Calculated properties

crystal	space group	method	volume [Å³/atom]
Zr6NiSn2	P-62m	r2SCAN	21.5
Rb4In2S5	C2	r2SCAN	33.1
dysprosium manganese germanide DyMn2Ge2	I4/mmm	r2SCAN	18.0
LiCa7V8O16	C2/m	r2SCAN	11.2